Simulation summary

formula; space group; lab value; functional; result
tetragonal V₂Ni₉Ag; P4/mmm; -; r²SCAN; "shear modulus 98.8 GPa; Young's modulus 257 GPa; Poisson ratio 0.30; density 9.08 g/cm³; hydrostatic bulk modulus 217 GPa; universal anisotropy index 0.60"
Na2PbGeCl6; R3; -; r²SCAN+rVV10; "electrons per atom (filled shells, Pb 6s) 1.9; band centre from the valence band top (filled shells, Pb 6s) -6.31 eV; electrons per atom (filled shells, Pb 6p) 1.3; electrons per atom (filled shells, Ge 4s) 1.9; band centre from the valence band top (filled shells, Ge 4s) -5.53 eV; electrons per atom (filled shells, Ge 4p) 1.5"
orthorhombic barium iron molybdate; Immm; -; r²SCAN+U; mean electron mass 1.40 m_e
hexagonal BaRh₂; P6₃/mmc; BaRh2 (C15, Fd-3m): band gap = 0 eV (a metal, no gap); HSE06; calculated band gap 0.00 eV
monoclinic La₂Pt₂Cu; C2/m; -; r²SCAN; "field gradient Vzz (Cu) 6.87 ×10²¹ V/m²; field gradient's asymmetry (Cu) 0.15; quadrupole coupling size (Cu) 36.6 MHz; highest NQR line (Cu) 18.3 MHz"
NiRh3Ge; Cmcm; -; r²SCAN; states at the Fermi level 0.61 per eV per atom
trigonal HgCrIO₆; P312; -; r²SCAN; "mean Bader charge (Hg) 1.27 e; mean Bader charge (Cr) 1.89 e; mean Bader charge (I) 3.54 e; mean Bader charge (O) -1.12 e"
Ru2Zn6Ga; C2/m; -; r²SCAN; "mean Bader basin volume (Ru) 17.4 Å³; mean Bader basin volume (Zn) 12.8 Å³; mean Bader basin volume (Ga) 12.2 Å³"